Relaxed structures from a DFT study of interstitial O near the interface of Hf0.5Zr0.5O2/SiO2 on Si(001)

They can include metastable forms and reference structures, such as a clean host or a free molecule. Learned potentials proposed many of the starting structures, and made any amorphous part.

A periodic cell (H4Hf17O131Si122Zr16), relaxed in r2SCAN:
290
Lattice="10.8885 0 0 0 10.8885 0 1.0861 -0.355 38.0228" pbc="T T T"
O 2.831 2.83 0.12
Si 4.026 3.918 0.158
O 8.331 8.171 0.216
Si 9.503 9.292 0.189
Si 1.558 1.832 0.351
Si 2.071 7.094 0.358
Si 4.108 9.502 0.368
Si 9.398 3.962 0.546
Si 7.196 7.039 0.48
Si 8.559 0.256 1.426
Si 0.287 8.198 1.533
Si 2.812 0.16 1.563
Si 5.544 2.971 1.708
Si 3.121 5.52 1.745
Si 5.656 8.332 1.687
Si 0.148 2.916 1.832
Si 8.334 5.539 1.84
Si 7.089 9.783 2.874
Si 4.242 1.475 2.954
Si 9.813 6.926 3.019
Si 1.555 9.62 2.964
Si 9.789 1.408 3.079
Si 6.975 4.174 3.121
Si 1.615 4.253 3.069
Si 4.407 6.928 3.103
Si 5.671 0.14 4.321
Si 8.417 8.355 4.302
Si 0.252 0.057 4.42
Si 2.939 2.848 4.409
Si 8.382 2.773 4.41
Si 0.249 5.59 4.433
Si 2.942 8.286 4.366
Si 5.68 5.565 4.511
Si 9.759 4.178 5.746
Si 4.328 9.644 5.72
Si 1.603 1.45 5.766
Si 7.002 1.455 5.76
Si 4.293 4.183 5.796
Si 1.604 6.94 5.771
Si 7.097 6.961 5.751
Si 9.757 9.62 5.767
Si 2.972 0.101 7.13
Si 8.381 0.092 7.106
Si 0.226 2.814 7.123
Si 5.668 2.819 7.133
Si 2.937 5.565 7.135
Si 8.421 5.556 7.127
Si 0.225 8.26 7.138
Si 5.684 8.282 7.112
Si 9.733 1.449 8.476
Si 4.331 1.462 8.507
Si 1.584 4.195 8.481
Si 7.03 4.181 8.481
Si 4.324 6.9 8.486
Si 9.771 6.896 8.518
Si 1.596 9.613 8.485
Si 7.05 9.627 8.491
Si 11.076 0.057 9.825
Si 2.971 2.86 9.834
Si 5.708 0.1 9.86
Si 8.366 2.797 9.852
Si 5.671 5.527 9.859
Si 11.116 5.522 9.877
Si 2.968 8.26 9.855
Si 8.386 8.251 9.872
Si 1.579 1.455 11.078
Si 9.707 4.162 11.204
Si 1.604 6.891 11.218
Si 7.013 6.888 11.23
Si 4.374 9.609 11.202
Si 7.041 1.435 11.283
Si 4.335 4.179 11.272
Si 9.725 9.608 11.265
Si 2.981 0.154 12.408
Si 11.077 2.725 12.449
Si 8.355 5.527 12.593
Si 2.977 5.579 12.614
Si 5.697 8.245 12.644
Si 11.121 8.236 12.585
Si 8.341 0.029 12.698
Si 5.689 2.796 12.665
Si 1.547 4.104 13.735
Si 1.685 9.666 13.748
Si 4.292 1.374 13.942
Si 9.797 1.383 13.939
Si 7.028 4.177 14.048
Si 9.749 6.876 13.952
Si 4.271 6.974 14.063
Si 7.019 9.544 14.17
Si 2.634 2.567 15.093
Si 10.948 5.237 15.101
Si 0.565 0.227 15.177
Si 8.734 3.012 15.222
Si 3.288 8.827 15.233
Si 5.857 5.811 15.345
Si 5.106 10.461 15.253
Si 8.255 7.901 15.489
O 1.573 1.436 15.611
O 9.852 4.134 15.69
O 7.062 6.826 15.77
H 0.848 5.866 16.183
O 3.062 3.353 16.443
O 8.182 2.225 16.54
O 11.207 10.283 16.569
H 5.381 0.011 16.651
O 2.487 8.686 16.684
O 5.134 5.441 16.753
O 8.918 8.136 16.975
Si 1.288 9.396 17.553
O 6.461 3.555 17.913
Si 2.582 3.41 17.995
O 10.035 5.947 18.004
Si 7.855 2.736 18.051
O 1.058 4.009 18.081
Si 5.315 4.67 18.162
Si 9.789 7.536 18.227
O 11.228 8.281 18.235
O 9.216 3.51 18.517
O 2.656 1.934 18.621
O 3.82 4.245 18.659
Si 10.497 4.528 18.672
O 1.987 10.293 18.695
O 7.461 1.519 19.011
O 5.951 5.581 19.334
Si 2.069 0.773 19.573
O 9.004 7.763 19.65
O 11.445 1.246 19.941
O 6.637 10.089 20.019
O 10.738 4.768 20.238
Si 7.517 0.554 20.305
O 9.111 0.244 20.48
O 2.942 0.578 20.909
Si 6.391 5.2 20.856
Si 10.376 1.008 21.11
O 7.84 4.545 21.102
Si 9.203 8.003 21.255
Hf 5.997 8.807 21.366
O 5.3 4.152 21.482
O 6.381 6.675 21.551
O 10.409 8.939 21.579
O 7.063 1.215 21.697
O 3.273 5.732 21.727
O 10.032 2.401 21.933
Zr 9.741 4.462 21.872
O 4.153 8.211 21.959
O 9.33 6.598 22.107
O 7.871 8.604 22.077
O 2.877 3.114 22.218
O 1.558 7.647 22.219
Si 3.91 4.34 22.258
O 11.012 0.256 22.399
Si 3.029 7.151 22.448
O 5.391 10.268 22.634
Hf 3.164 1.014 22.837
O 11.325 4.774 23.203
Zr 0.688 9.189 23.184
O 2.576 9.944 23.329
Zr 7.6 6.628 23.408
Hf 6.586 0.833 23.602
O 4.9 1.917 23.651
O 1.602 1.782 23.786
O 3.854 4.568 23.915
O 6.48 4.995 23.874
Hf 10.44 1.508 24.019
O 8.877 4.843 23.98
O 8.42 1.933 24.056
O 3.351 7.165 24.12
O 5.886 7.589 24.132
Hf 1.866 3.789 24.242
Zr 4.435 9.173 24.205
Zr 10.444 5.97 24.84
O 11.49 7.779 24.753
O 10.634 10.589 24.82
O 8.75 7.415 24.882
O 6.266 10.114 24.941
O 3.723 0.276 25.144
Zr 7.525 3.58 25.097
Hf 5.049 5.89 25.063
O 10.997 3.045 25.323
O 6.589 1.636 25.61
O 1.412 5.422 25.55
Zr 4.548 2.158 25.84
O 2.707 2.966 25.975
O 5.597 3.982 25.978
Hf 2.165 7.261 26.11
O 3.717 8.714 26.124
O 6.728 6.206 26.393
O 3.783 5.984 26.602
O 8.641 9.676 26.625
O 9.789 5.921 26.715
Zr 6.834 10.565 26.838
O 1.467 0.731 26.941
Hf 8.314 7.512 26.893
Hf 10.536 10.393 26.88
O 8.006 3.679 26.999
O 1.262 9.056 26.97
Zr 3.023 10.409 27.021
O 9.934 1.419 27.123
Hf 0.915 2.665 27.23
O 4.73 0.791 27.433
O 6.528 8.717 27.655
Zr 6.5 4.844 27.977
O 1.914 6.816 28.148
O 9.943 7.825 28.186
O 7.295 1.058 28.265
O 10.388 3.845 28.31
O 2.231 3.676 28.423
Hf 8.882 2.423 28.516
O 4.903 3.549 28.463
Zr 3.347 5.39 28.61
O 8.002 6.11 28.661
Hf 9.928 5.758 28.905
O 5.213 6.309 28.961
O 2.744 9.647 29.007
O 10.592 10.263 28.962
Zr 11.688 8.432 29.099
Zr 5.611 1.805 29.29
O 0.87 1.763 29.462
O 7.3 3.389 29.503
Hf 5.801 8.238 29.497
O 5.428 10.378 29.749
O 3.714 1.412 29.967
O 11.089 6.799 30.237
Hf 2.306 2.848 30.31
O 9.237 1.762 30.391
O 2.895 4.982 30.497
O 7.392 8.149 30.521
Hf 3.633 10.285 30.626
Zr 10.843 0.39 30.739
O 9.527 4.56 30.878
O 4.411 8.365 30.974
O 11.691 9.245 31.024
O 5.781 2.481 31.303
Zr 7.906 3.138 31.569
O 1.947 0.739 31.706
O 0.995 3.55 31.754
Si 10.515 4.331 32.144
Si 7.709 8.261 32.102
O 3.414 3.227 32.189
O 7.05 4.853 32.179
Hf 11.14 7.69 32.236
O 9.153 7.651 32.341
O 2.371 7.078 32.356
O 9.842 0.057 32.498
O 7.639 1.502 32.638
Si 4.785 2.498 32.58
Zr 2.442 5.034 32.612
O 7.483 9.773 32.581
O 11.191 5.654 32.792
O 3.208 9.72 32.775
O 6.473 7.464 32.886
O 4.267 0.995 32.955
Hf 4.056 7.823 33.011
Si 8.35 0.148 33.12
Si 2.748 0.354 33.095
O 4.714 5.83 33.096
O 9.656 3.423 33.2
Si 6.361 5.817 33.237
O 5.397 3.258 33.886
O 11.204 8.578 34.011
O 1.965 0.659 34.438
O 2.48 5.189 34.566
O 7.203 5.716 34.637
O 8.123 0.109 34.763
O 11.58 2.931 34.857
O 3.446 7.62 34.915
O 8.178 2.706 35.014
Si 9.838 3.112 35.004
Si 1.87 1.96 35.429
O 3.372 2.612 35.357
Si 4.976 2.786 35.391
O 9.322 7.265 35.363
Si 10.775 8.017 35.44
O 9.609 4.669 35.538
Si 2.503 6.455 35.548
O 5.862 1.433 35.594
Si 7.504 1.363 35.597
Si 8.513 5.868 35.597
O 11.891 6.95 35.922
O 10.062 1.899 36.292
O 5.416 3.829 36.596
O 10.801 9.187 36.616
O 1.844 1.332 36.955
O 2.987 5.902 37.014
O 7.863 5.966 37.108
O 7.799 1.264 37.23
H 5.82 9.707 37.168
H 11.203 4.242 37.437
Si 9.318 1.681 37.72
O 4.122 7.981 37.969

A periodic cell (H4Hf17O131Si122Zr16, charge -2), relaxed in r2SCAN:
290
Lattice="10.8885 0 0 0 10.8885 0 1.0861 -0.355 38.0228" pbc="T T T"
Si 1.588 1.846 0.197
Si 4.162 3.781 0.222
O 8.385 8.133 0.239
Si 2.093 7.038 0.343
Si 9.523 9.294 0.27
Si 7.236 7.003 0.447
Si 4.174 9.423 0.402
Si 9.206 3.546 0.548
Si 7.61 1.671 0.599
Si 2.828 0.112 1.492
Si 0.314 8.13 1.507
Si 5.729 2.679 1.625
Si 3.132 5.417 1.65
Si 8.331 5.367 1.725
Si 5.697 8.22 1.736
Si 8.604 -0.014 1.819
Si 0.166 2.781 1.784
Si 4.294 1.337 2.942
Si 9.828 6.768 2.942
Si 1.596 9.548 2.932
Si 1.636 4.152 3.017
Si 6.978 4.065 3.101
Si 4.403 6.79 3.083
Si 7.098 9.552 3.074
Si 9.909 1.317 3.201
Si 2.982 2.725 4.344
Si 2.971 8.187 4.333
Si 5.665 0.007 4.371
Si 8.42 2.704 4.411
Si 0.272 5.475 4.391
Si 8.469 8.129 4.357
Si 5.704 5.44 4.488
Si 0.349 10.823 4.482
Si 7.034 1.356 5.747
Si 1.618 6.843 5.736
Si 4.336 9.516 5.748
Si 1.68 1.359 5.781
Si 4.305 4.069 5.771
Si 9.797 4.084 5.752
Si 7.114 6.801 5.782
Si 9.797 9.486 5.768
Si 8.411 -0.019 7.084
Si 0.269 2.711 7.113
Si 5.691 2.72 7.115
Si 2.957 5.464 7.1
Si 0.261 8.146 7.141
Si 5.716 8.162 7.117
Si 3.014 -0.001 7.152
Si 8.451 5.43 7.15
Si 9.764 1.344 8.457
Si 4.374 1.367 8.511
Si 1.613 4.104 8.471
Si 7.051 4.066 8.486
Si 4.341 6.79 8.475
Si 9.797 6.796 8.522
Si 1.621 9.514 8.487
Si 7.078 9.528 8.483
Si 11.102 -0.037 9.819
Si 8.395 2.687 9.842
Si 3.003 2.77 9.823
Si 2.998 8.162 9.847
Si 5.746 0.006 9.858
Si 5.694 5.427 9.851
Si 11.145 5.426 9.874
Si 8.415 8.161 9.867
Si 1.605 1.368 11.067
Si 9.727 4.067 11.191
Si 1.63 6.802 11.212
Si 7.032 6.799 11.217
Si 4.398 9.522 11.19
Si 7.073 1.341 11.283
Si 4.362 4.088 11.268
Si 9.751 9.521 11.261
Si 3.007 0.071 12.4
Si 11.101 2.639 12.436
Si 8.377 5.44 12.577
Si 3.006 5.497 12.606
Si 5.719 8.165 12.628
Si 11.151 8.152 12.576
Si 8.372 -0.057 12.696
Si 5.72 2.711 12.658
Si 1.568 4.026 13.718
Si 1.706 9.591 13.745
Si 4.316 1.299 13.936
Si 9.818 1.31 13.935
Si 9.77 6.797 13.934
Si 7.047 4.103 14.042
Si 4.291 6.906 14.051
Si 7.039 9.463 14.155
Si 2.658 2.502 15.081
Si 10.973 5.165 15.083
Si 0.589 0.161 15.168
Si 8.757 2.945 15.211
Si 3.311 8.761 15.232
Si 5.132 10.385 15.244
Si 5.875 5.749 15.329
Si 8.276 7.829 15.465
O 1.603 1.365 15.603
O 9.88 4.063 15.678
O 7.094 6.746 15.766
H 0.876 5.795 16.162
O 3.068 3.307 16.426
O 8.206 2.172 16.539
H 5.41 -0.07 16.643
O 11.229 10.228 16.565
O 5.12 5.413 16.731
O 2.521 8.647 16.694
O 8.945 8.099 16.941
Si 1.313 9.354 17.556
O 6.495 3.565 17.861
Si 7.869 2.719 18.036
Si 2.594 3.369 17.98
O 10.041 5.912 17.973
O 1.075 3.98 18.075
Si 5.326 4.649 18.142
Si 9.804 7.502 18.204
O 11.253 8.228 18.219
O 9.237 3.477 18.506
O 2.662 1.889 18.594
O 3.839 4.198 18.638
Si 10.511 4.505 18.664
O 1.989 10.259 18.704
O 7.426 1.523 18.996
O 5.949 5.571 19.307
Si 2.07 0.75 19.573
O 9.011 7.756 19.612
O 11.447 1.238 19.921
O 6.629 10.095 20.001
O 10.745 4.777 20.221
Si 7.509 0.558 20.291
O 9.109 0.268 20.437
Si 6.388 5.22 20.84
O 2.94 0.578 20.906
Si 10.366 1.031 21.09
O 7.837 4.56 21.071
Si 9.207 8.027 21.217
Hf 5.983 8.832 21.369
O 5.291 4.183 21.468
O 6.386 6.705 21.505
O 10.415 8.968 21.52
O 7.07 1.225 21.678
O 3.264 5.756 21.709
O 10.026 2.434 21.89
Zr 9.735 4.492 21.864
O 4.125 8.238 21.871
O 7.881 8.633 22.038
O 9.329 6.626 22.069
O 2.875 3.136 22.189
Si 3.9 4.365 22.248
O 1.538 7.664 22.193
O 10.982 0.285 22.387
Si 3.017 7.186 22.413
O 5.373 10.31 22.611
Hf 3.159 1.052 22.842
O 11.313 4.806 23.18
Zr 0.673 9.218 23.156
O 2.553 9.961 23.287
Zr 7.599 6.685 23.385
Hf 6.583 0.873 23.592
O 4.91 1.978 23.604
O 1.586 1.828 23.764
O 6.461 5.056 23.828
O 3.839 4.597 23.902
O 8.864 4.903 23.947
Hf 10.43 1.558 24.014
O 8.413 1.986 24.021
O 5.875 7.663 24.048
O 3.354 7.213 24.079
Hf 1.842 3.836 24.249
Zr 4.415 9.229 24.183
O 11.487 7.829 24.723
Zr 10.428 6.03 24.825
O 8.75 7.498 24.829
O 10.612 10.639 24.797
O 6.228 10.182 24.93
O 3.681 0.351 25.038
Hf 5.041 5.955 25.032
Zr 7.503 3.64 25.061
O 10.99 3.095 25.312
O 1.402 5.481 25.529
O 6.58 1.704 25.576
Zr 4.532 2.23 25.784
O 5.58 4.045 25.946
O 2.694 3.031 25.982
Hf 2.158 7.317 26.104
O 3.7 8.784 26.086
O 6.716 6.292 26.311
O 3.779 6.044 26.574
O 8.595 9.781 26.594
O 9.771 6.005 26.674
Zr 6.777 -0.225 26.848
O 1.437 0.804 26.895
O 8.009 3.779 26.931
Hf 8.288 7.616 26.855
O 1.243 9.128 26.918
Hf 10.495 10.47 26.86
Zr 2.99 10.493 26.967
O 9.921 1.502 27.134
O 4.688 0.858 27.334
Hf 0.911 2.741 27.271
O 6.485 8.782 27.58
Zr 6.491 4.939 27.949
O 1.929 6.894 28.132
O 9.943 7.937 28.106
O 7.3 1.157 28.234
O 10.378 3.956 28.27
Hf 8.856 2.553 28.506
O 4.874 3.728 28.478
O 2.221 3.759 28.461
Zr 3.381 5.437 28.611
O 7.979 6.26 28.584
Hf 9.895 5.869 28.886
O 5.206 6.426 28.925
O 2.702 9.775 28.939
O 10.578 10.345 28.921
Zr 11.696 8.519 29.049
Zr 5.635 1.913 29.321
O 0.888 1.887 29.416
O 7.303 3.575 29.407
Hf 5.756 8.367 29.438
O 5.348 10.447 29.608
O 3.704 1.529 29.972
O 11.052 6.945 30.201
O 7.428 8.36 30.347
O 9.211 1.878 30.381
Hf 2.32 2.935 30.381
O 2.96 5.016 30.52
Zr 10.831 0.5 30.647
Hf 3.573 10.411 30.575
O 9.45 4.75 30.75
O 4.36 8.51 30.93
O 11.767 9.377 30.954
O 6.081 2.156 31.159
Zr 7.75 3.142 31.594
O 1.893 0.914 31.672
O 0.905 3.734 31.692
Si 7.665 8.468 31.941
Si 10.415 4.545 32.023
O 6.95 4.913 32.197
Hf 11.095 7.915 32.224
O 9.858 -0.03 32.324
O 2.32 7.259 32.291
O 9.105 7.887 32.274
O 7.388 9.985 32.402
O 3.37 3.42 32.453
Zr 2.325 5.226 32.558
O 6.406 7.63 32.621
O 11.091 5.864 32.685
O 3.112 9.867 32.712
O 7.907 1.657 32.946
Hf 4.006 7.972 32.974
Si 8.433 0.158 33.064
Si 2.532 0.437 33.132
O 9.545 3.679 33.097
O 4.685 6.023 33.129
Si 6.333 6.027 33.148
O 3.983 1.148 33.37
Si 3.979 2.721 33.775
O 11.222 8.75 34.024
O 5.398 3.298 34.228
O 1.534 0.765 34.343
O 2.337 5.415 34.49
O 7.183 6.204 34.53
O 8.448 -0.24 34.666
Si 9.572 3.508 34.819
O 7.822 3.74 34.935
O 3.382 7.797 34.883
O 11.303 3.155 34.955
O 2.995 2.818 35.056
Si 1.563 2.101 35.332
Si 6.464 3.109 35.432
O 9.699 5.078 35.367
O 9.279 7.6 35.386
Si 8.495 6.175 35.506
Si 2.443 6.628 35.529
Si 10.767 8.25 35.479
O 9.359 2.031 35.573
O 6.7 1.527 35.741
Si 8.218 0.917 35.761
O 11.865 7.164 35.97
O 10.807 9.358 36.721
O 5.877 3.814 36.798
O 1.748 1.466 36.859
O 2.959 5.966 36.936
O 7.849 6.112 37.019
H 10.786 3.619 37.247
H 5.927 9.598 37.209
O 8.398 0.395 37.287
O 3.979 2.434 37.947
O 4.2 7.901 37.996

A periodic cell (H4Hf17O131Si122Zr16, charge +1, net moment 1 μB), relaxed in r2SCAN:
290
Lattice="10.8885 0 0 0 10.8885 0 1.0861 -0.355 38.0228" pbc="T T T"
O 2.83 2.837 0.137
Si 4.019 3.932 0.145
O 8.334 8.173 0.232
Si 9.507 9.291 0.179
Si 1.56 1.833 0.34
Si 2.072 7.094 0.343
Si 4.116 9.5 0.353
Si 9.404 3.956 0.53
Si 7.202 7.036 0.47
Si 8.564 0.253 1.421
Si 0.292 8.2 1.525
Si 2.82 0.159 1.558
Si 5.542 2.98 1.695
Si 3.118 5.525 1.74
Si 5.66 8.332 1.686
Si 0.149 2.913 1.834
Si 8.347 5.533 1.834
Si 4.246 1.472 2.947
Si 7.096 9.784 2.864
Si 9.819 6.926 3.009
Si 1.559 9.62 2.954
Si 9.791 1.404 3.074
Si 6.984 4.175 3.113
Si 1.617 4.253 3.063
Si 4.408 6.928 3.097
Si 5.676 0.138 4.316
Si 8.422 8.354 4.298
Si 0.256 0.055 4.418
Si 2.946 2.843 4.401
Si 8.384 2.77 4.407
Si 0.251 5.588 4.43
Si 2.943 8.286 4.364
Si 5.685 5.562 4.503
Si 9.76 4.177 5.739
Si 7.1 6.962 5.741
Si 4.33 9.645 5.711
Si 1.605 1.451 5.759
Si 7.004 1.453 5.755
Si 4.297 4.182 5.789
Si 1.605 6.94 5.767
Si 9.76 9.619 5.761
Si 2.975 0.101 7.128
Si 8.382 0.09 7.105
Si 0.227 2.811 7.121
Si 5.67 2.819 7.131
Si 2.94 5.562 7.131
Si 8.421 5.555 7.124
Si 0.226 8.259 7.137
Si 5.686 8.28 7.109
Si 9.733 1.448 8.471
Si 4.333 1.462 8.501
Si 1.585 4.193 8.475
Si 7.032 4.181 8.477
Si 4.326 6.899 8.478
Si 9.771 6.896 8.512
Si 1.598 9.614 8.478
Si 7.05 9.625 8.487
Si 11.077 0.057 9.827
Si 2.972 2.858 9.836
Si 5.708 0.1 9.862
Si 8.366 2.795 9.856
Si 5.672 5.527 9.862
Si 11.117 5.521 9.876
Si 8.386 8.248 9.874
Si 2.97 8.259 9.855
Si 1.582 1.452 11.076
Si 9.708 4.162 11.2
Si 1.605 6.891 11.212
Si 7.014 6.886 11.229
Si 4.377 9.604 11.198
Si 7.04 1.432 11.282
Si 4.337 4.177 11.27
Si 9.725 9.606 11.262
Si 2.981 0.151 12.42
Si 11.08 2.724 12.459
Si 8.356 5.522 12.605
Si 2.977 5.579 12.617
Si 11.12 8.231 12.589
Si 8.34 0.024 12.702
Si 5.689 2.795 12.672
Si 5.699 8.245 12.653
Si 1.548 4.108 13.735
Si 1.686 9.657 13.748
Si 4.294 1.371 13.947
Si 9.798 1.377 13.935
Si 9.752 6.872 13.955
Si 7.028 4.172 14.052
Si 4.267 6.976 14.061
Si 7.02 9.543 14.175
Si 2.634 2.573 15.105
Si 10.954 5.237 15.118
Si 0.565 0.22 15.192
Si 8.736 3.002 15.241
Si 3.286 8.828 15.251
Si 5.111 10.465 15.268
Si 5.851 5.81 15.362
Si 8.26 7.898 15.504
O 1.57 1.436 15.598
O 9.857 4.127 15.679
O 7.064 6.823 15.756
H 0.856 5.864 16.197
O 3.057 3.356 16.449
O 8.189 2.21 16.549
O 11.212 10.275 16.574
H 5.393 0.016 16.663
O 2.486 8.683 16.691
O 5.12 5.456 16.761
O 8.921 8.132 16.979
Si 1.289 9.392 17.574
O 6.47 3.573 17.87
Si 2.58 3.407 18.01
O 10.036 5.941 17.995
Si 7.851 2.739 18.062
O 1.058 4.009 18.08
Si 5.318 4.672 18.17
Si 9.788 7.527 18.242
O 11.227 8.272 18.237
O 9.219 3.508 18.509
O 2.655 1.925 18.615
O 3.825 4.239 18.66
Si 10.497 4.528 18.684
O 1.99 10.293 18.702
O 7.427 1.538 19.023
O 5.96 5.578 19.335
Si 2.073 0.774 19.588
O 8.998 7.756 19.651
O 11.449 1.247 19.945
O 6.634 10.091 20.017
O 10.739 4.776 20.242
Si 7.511 0.557 20.31
O 9.11 0.259 20.451
O 2.951 0.578 20.914
Si 6.396 5.204 20.864
Si 10.37 1.012 21.109
O 7.844 4.544 21.094
Si 9.202 8.006 21.26
Hf 5.996 8.815 21.376
O 5.302 4.156 21.481
O 6.388 6.682 21.548
O 10.415 8.939 21.56
O 7.07 1.21 21.706
O 3.273 5.733 21.724
O 10.028 2.407 21.927
Zr 9.739 4.464 21.885
O 4.152 8.212 21.951
O 9.328 6.602 22.109
O 7.875 8.614 22.079
O 2.882 3.113 22.218
O 1.557 7.647 22.215
Si 3.911 4.343 22.259
O 10.991 0.254 22.399
Si 3.028 7.153 22.445
O 5.382 10.277 22.639
Hf 3.171 1.015 22.85
O 11.326 4.778 23.202
Zr 0.685 9.188 23.181
O 2.57 9.944 23.328
Zr 7.6 6.637 23.415
Hf 6.586 0.834 23.613
O 4.904 1.926 23.659
O 1.597 1.782 23.78
O 3.853 4.573 23.914
O 6.481 5.002 23.87
Hf 10.437 1.506 24.024
O 8.878 4.845 23.977
O 8.419 1.938 24.058
O 3.351 7.169 24.117
O 5.885 7.596 24.128
Hf 1.867 3.789 24.242
Zr 4.429 9.177 24.208
O 11.491 7.778 24.749
Zr 10.445 5.97 24.843
O 10.635 10.588 24.822
O 8.753 7.418 24.885
O 6.263 10.115 24.945
O 3.719 0.281 25.138
Zr 7.524 3.583 25.097
Hf 5.048 5.894 25.061
O 10.996 3.049 25.321
O 6.591 1.637 25.617
O 1.413 5.422 25.552
Zr 4.55 2.164 25.849
O 2.705 2.966 25.972
O 5.597 3.986 25.972
Hf 2.164 7.262 26.109
O 3.715 8.716 26.124
O 6.729 6.205 26.389
O 3.784 5.987 26.602
O 8.638 9.675 26.627
O 9.788 5.919 26.717
Zr 6.83 10.561 26.843
O 1.464 0.733 26.943
Hf 8.312 7.514 26.896
Hf 10.532 10.393 26.881
O 8.004 3.679 27
O 1.258 9.056 26.97
Zr 3.019 10.41 27.021
O 9.931 1.42 27.12
Hf 0.911 2.666 27.227
O 4.728 0.785 27.434
O 6.529 8.71 27.656
Zr 6.497 4.843 27.974
O 1.91 6.813 28.147
O 9.941 7.823 28.187
O 7.294 1.053 28.268
O 10.385 3.844 28.313
O 4.902 3.538 28.449
O 2.229 3.672 28.423
Hf 8.879 2.421 28.515
Zr 3.343 5.388 28.605
O 7.998 6.11 28.662
Hf 9.925 5.757 28.904
O 5.209 6.302 28.963
O 2.739 9.644 29.004
O 10.589 10.262 28.963
Zr 11.686 8.432 29.096
Zr 5.608 1.801 29.286
O 0.863 1.761 29.468
O 7.295 3.387 29.502
Hf 5.803 8.231 29.498
O 5.424 10.369 29.744
O 3.712 1.408 29.969
O 11.085 6.797 30.24
Hf 2.302 2.842 30.309
O 9.229 1.76 30.394
O 2.893 4.979 30.496
O 7.393 8.154 30.526
Hf 3.63 10.28 30.621
Zr 10.838 0.388 30.74
O 9.523 4.555 30.885
O 4.41 8.359 30.974
O 11.69 9.245 31.024
O 5.781 2.473 31.302
Zr 7.9 3.134 31.562
O 1.945 0.738 31.708
O 0.993 3.548 31.758
Si 10.514 4.329 32.147
Si 7.708 8.267 32.106
O 3.413 3.225 32.189
O 7.05 4.85 32.181
Hf 11.137 7.688 32.228
O 2.369 7.078 32.356
O 9.151 7.657 32.352
O 9.841 0.059 32.506
Si 4.783 2.494 32.576
Zr 2.44 5.034 32.601
O 7.479 9.777 32.59
O 7.639 1.509 32.655
O 11.189 5.653 32.795
O 3.21 9.719 32.776
O 6.472 7.465 32.888
O 4.266 0.997 32.968
Hf 4.057 7.822 33.004
Si 8.349 0.151 33.126
Si 2.747 0.352 33.093
O 4.714 5.829 33.099
O 9.659 3.424 33.212
Si 6.36 5.818 33.233
O 5.397 3.257 33.883
O 11.213 8.573 34.011
O 1.966 0.658 34.44
O 2.477 5.183 34.564
O 7.204 5.716 34.636
O 8.121 0.111 34.773
O 11.58 2.934 34.864
O 3.447 7.62 34.918
O 8.178 2.712 35.031
Si 9.838 3.118 34.993
Si 1.87 1.961 35.422
O 3.371 2.614 35.37
Si 4.974 2.789 35.383
O 9.325 7.265 35.373
Si 10.782 8.012 35.434
O 9.612 4.668 35.55
Si 2.503 6.452 35.537
O 5.859 1.44 35.611
Si 7.5 1.367 35.599
Si 8.515 5.867 35.589
O 11.895 6.95 35.935
O 10.065 1.89 36.291
O 5.41 3.839 36.591
O 10.802 9.187 36.613
O 1.843 1.332 36.956
O 2.99 5.896 37.009
O 7.863 5.966 37.107
O 7.795 1.266 37.242
H 5.829 9.704 37.155
H 11.217 4.241 37.43
Si 9.32 1.674 37.708
O 4.126 7.982 37.97
